Computed values

Within GGA-PBEsol, MgCo4NiSi2 [P4/mmm, tetragonal] (remark: the magnetic order is undecided) is found to have a magnetization M of 0.00 μ_B/atom. TaNbO4 [Pc, monoclinic] was studied in r2SCAN meta-GGA, where its magnetization M equals 0.00 μ_B/atom. Within r2SCAN meta-GGA, Li5BiO [Pna2_1, orthorhombic] is found to have a volume of 15.3 Å3/atom. Within r2SCAN meta-GGA, V2CoBeB6 [Amm2, orthorhombic] is found to have a magnetization M of 0.00 μ_B/atom. Within G0W0 with spin-orbit coupling, Cd2TeSe [I-42d, tetragonal] is found to have a calculated energy band gap of 1.48 eV. Within r2SCAN meta-GGA, Zn3GaN3 [Pmn2_1, orthorhombic] is found to have a volume of 11.5 Å3/atom. MnFe3Si4 [R3] was studied in r2SCAN meta-GGA, where its crystallographic density Dx equals 6.25 g/cm^3, its energy relative to the most stable decomposition products equals 24 meV per atom, its energy of cohesion equals 4.77 eV/atom and its electronic density of states at the Fermi level N(EF) equals 0.53 per eV per atom. Within r2SCAN meta-GGA, Ga2TaO3 [P2, monoclinic] is found to have a volume of 13.8 Å3/atom. Within r2SCAN+rVV10, Cr2WSe5 [P6_3, hexagonal] (remark: the magnetic order is undecided) is found to have a magnetization M of 0.75 μ_B/atom. BaCuO2 [P6/mmm] was studied in r2SCAN+U, where its volume equals 18.1 Å3/atom. Within r2SCAN meta-GGA, Cr3BC [Cmcm, orthorhombic] is found to have a maximum local magnetic moment of 1.04 μ_B, a volume magnetization μ0M of 0.00 T, an abs(P(EF)) of 0.00 % and an energy by which FM order is favored over the best competing order of -34 meV per magnetic atom. Within r2SCAN meta-GGA, RbTlBiF6 [P2_1/c, monoclinic] is found to have a B0 of 31 GPa. Within r2SCAN+rVV10, Ir2SiO7 [P2, monoclinic] is found to have a formation energy from the elements of -1.44 eV/atom. LaAl3Te6 [I222, orthorhombic] was studied in r2SCAN+rVV10, where its crystallographic density Dx equals 4.96 g/cm^3, its energy relative to the most stable decomposition products equals 19 meV per atom and its energy of cohesion equals 3.89 eV/atom. NiSiO4 [Cmcm, orthorhombic] was studied in r2SCAN+U, where its formation energy from the elements equals -1.64 eV/atom. Al2ZrS5 [P-3m1, trigonal] was studied in r2SCAN+rVV10, where its volume equals 21.0 Å3/atom. CaMnTiN3 [Cc] was studied in r2SCAN meta-GGA, where its maximum local magnetic moment equals 3.09 μ_B, its volume magnetization μ0M equals 0.58 T, its abs(P(EF)) equals 100 % and its energy by which FM order is favored over the best competing order equals 8 meV per magnetic atom. Within PBEsol+DMFT at 600 K, Mo2O2BrCl5 [P21] is found to have a proportion of states on the magnetic ions at that gap's poorer edge of 65 %. IrCdIn [C2/c] was studied in r2SCAN+rVV10, where its formation energy from the elements equals -0.02 eV/atom. Within r2SCAN+U, TiRu2O6 [P4_2/mnm, tetragonal] is found to have a volume of 10.6 Å3/atom. Within r2SCAN meta-GGA, Mn2Al3 [P4_132, cubic] is found to have a shear modulus μ of 62 GPa and an elastic modulus of 149 GPa. Sc2InN3 [P4/nmm, tetragonal] (ISPIN = 1) was studied in r2SCAN meta-GGA, where its calculated energy band gap equals 0.00 eV. Within r2SCAN meta-GGA, a Ta5Re2Os8Al5(101) slab [I4/mmm, tetragonal] is found to have a surface energy of 3.28 J m⁻². Within r2SCAN meta-GGA, Ti5Co2CuC5 [P4/mmm] is found to have a shear modulus μ of 148 GPa and an elastic modulus of 363 GPa. a CsMoO3F(100) slab [P4bm, tetragonal] was studied in r2SCAN+rVV10, where its surface energy equals 0.62 J m⁻². Ge3WN6 [P3m1, trigonal] was studied in r2SCAN meta-GGA, where its magnetization M equals 0.00 μ_B/atom. Within r2SCAN+U, CeVF6 [C2/m, monoclinic] is found to have a crystallographic density Dx of 3.49 g/cm^3 and an energy relative to the most stable decomposition products of 74 meV per atom. Within r2SCAN meta-GGA, Ta2ON2 [Pca2_1, orthorhombic] is found to have a calculated energy band gap of 0.40 eV. Zn2SiO4-II was studied in r2SCAN meta-GGA, where its magnetization M equals 0.00 μ_B/atom. Within r2SCAN meta-GGA, CuCr4VS8 [Pmma] is found to have a formation energy from the elements of -1.00 eV/atom. Na3AgPd2Te4 [Cm] was studied in r2SCAN meta-GGA, where its crystallographic density Dx equals 5.69 g/cm^3, its energy relative to the most stable decomposition products equals 44 meV per atom and its energy of cohesion equals 2.98 eV/atom. Within r2SCAN meta-GGA, MnOs2B2 [P-3m1, trigonal] is found to have a formation energy from the elements of -0.17 eV/atom.